{"formula": "tetragonal (P42/nmc) HfO2 with Y on 12.5% of the cation sites and Nb on 12.5% of the cation sites", "case": "stress-free, one quasi-random Hf24Y4Nb4O64 cell", "xc": "r²SCAN+rVV10", "mean Bader net atomic charge on yttrium [e]": 2.27, "mean Bader net atomic charge on hafnium [e]": 2.74, "mean Bader net atomic charge on niobium [e]": 2.84, "mean Bader net atomic charge on oxygen [e]": -1.35}
{"formula": "Y/Nb co-substituted Pca2₁ ZrO2 (Y on 6.25% of cation sites, Nb on 6.25% of cation sites)", "case": "stress-free, one quasi-random Zr28Y2Nb2O64 cell", "xc": "r²SCAN+rVV10", "mean Bader net atomic charge on yttrium [e]": 2.25, "mean Bader net atomic charge on zirconium [e]": 2.69, "mean Bader net atomic charge on niobium [e]": 2.88, "mean Bader net atomic charge on oxygen [e]": -1.34}
{"formula": "Y-doped tetragonal (P42/nmc) ZrO2 with Y on 12.5% of cation sites and compensating vacancies on 3.12% of O sites", "case": "clamped to the polar phase's (001) plane at +2% biaxial strain, in its own lowest orientation, one quasi-random Zr28Y4O62 cell", "xc": "r²SCAN+rVV10", "remark": "the tetragonal cell is distorted, and is tetragonal only on average", "mean Bader net atomic charge on yttrium [e]": 2.26, "mean Bader net atomic charge on zirconium [e]": 2.68, "mean Bader net atomic charge on oxygen [e]": -1.36}
{"formula": "antipolar orthorhombic Pbca Hf0.5Zr0.5O2 with cation fractions of 12.5% yttrium and 12.5% niobium", "case": "stress-free, one quasi-random Hf12Zr12Y4Nb4O64 cell", "xc": "r²SCAN+rVV10", "mean Bader net atomic charge on yttrium [e]": 2.24, "mean Bader net atomic charge on hafnium [e]": 2.73, "mean Bader net atomic charge on zirconium [e]": 2.69, "mean Bader net atomic charge on niobium [e]": 2.88, "mean Bader net atomic charge on oxygen [e]": -1.34}
{"formula": "HfO2 in the antipolar Pbca phase with Y substituting on 6.25% of cation sites and O-site vacancies on 1.56% (compensating) plus 3.12% (uncompensated) of O sites", "case": "stress-free, one quasi-random Hf30Y2O61 cell", "xc": "r²SCAN+rVV10", "mean Bader net atomic charge on yttrium [e]": 2.25, "mean Bader net atomic charge on hafnium [e]": 2.64, "mean Bader net atomic charge on oxygen [e]": -1.37}
{"formula": "monoclinic (P21/c) Hf0.5Zr0.5O2 with Y on 6.25% of the cation sites and compensating vacancies on 1.56% of the O sites", "case": "clamped to the polar phase's (001) plane at -1% biaxial strain, in its own lowest orientation, one quasi-random Hf15Zr15Y2O63 cell", "xc": "r²SCAN+rVV10", "mean Bader net atomic charge on yttrium [e]": 2.24, "mean Bader net atomic charge on hafnium [e]": 2.71, "mean Bader net atomic charge on zirconium [e]": 2.67, "mean Bader net atomic charge on oxygen [e]": -1.35}
{"formula": "Y-doped antipolar orthorhombic Pbca ZrO2 with 6.25% Y on the cation sites and 1.56% charge-compensating O vacancies on the O sites", "case": "clamped to the polar phase's (111) plane at 0% biaxial strain, in its own lowest orientation, one quasi-random Zr30Y2O63 cell", "xc": "r²SCAN+rVV10", "mean Bader net atomic charge on yttrium [e]": 2.24, "mean Bader net atomic charge on zirconium [e]": 2.69, "mean Bader net atomic charge on oxygen [e]": -1.35}
{"formula": "non-polar orthorhombic (Pbcn) HfO2 with Y on 3.12% of the cation sites and Ta on 3.12% of the cation sites", "case": "stress-free, one quasi-random Hf30YTaO64 cell", "xc": "r²SCAN+rVV10", "mean Bader net atomic charge on yttrium [e]": 2.27, "mean Bader net atomic charge on hafnium [e]": 2.74, "mean Bader net atomic charge on tantalum [e]": 3.05, "mean Bader net atomic charge on oxygen [e]": -1.37}